Calculated properties

We ran r2SCAN+rVV10 on MgIr [Pm-3m] and found that its shear modulus is 72 GPa and its elastic modulus is 188 GPa. When LiMnPO4 [I212121] is calculated with r2SCAN+U, the shear modulus is 26 GPa and the elastic modulus is 70 GPa. We ran DFT (r2SCAN) on terbium thorium selenide (Tb6ThSe8) [Fm-3m] and found that its shear modulus is 40 GPa and its elastic modulus is 103 GPa. When titanium rhodium silicide (TiRhSi) [Pnma] is calculated with DFT (r2SCAN), the shear modulus is 99 GPa and the elastic modulus is 255 GPa. When CN3Sc8 [R-3m] is calculated with DFT (r2SCAN), the shear modulus is 61 GPa and the elastic modulus is 153 GPa. We ran DFT (r2SCAN) on K3Pt4Sn4 [I-43m] and found that its shear modulus is 29 GPa and its elastic modulus is 76 GPa. We ran DFT (r2SCAN) on AsS3Sc3 [P4_1] and found that its shear modulus is 47 GPa and its elastic modulus is 113 GPa. We ran DFT (r2SCAN) on V6RhAl intermetallic [Pm-3] and found that its shear modulus is 92 GPa and its elastic modulus is 239 GPa. We ran DFT (r2SCAN) on Ta2W4PdAu intermetallic [Pmma] and found that its shear modulus is 111 GPa and its elastic modulus is 293 GPa. When Ba2Cr2LiMg4O24P4Tl [R3] is calculated with DFT (r2SCAN), the shear modulus is 39 GPa and the elastic modulus is 93 GPa. We ran r2SCAN+rVV10 on cesium hafnium oxide (Cs2Hf2O5) [C2/m] and found that its shear modulus is 27 GPa and its elastic modulus is 72 GPa. When Sc8Pt24B [P63mc] is calculated with DFT (r2SCAN), the shear modulus is 84 GPa and the elastic modulus is 222 GPa.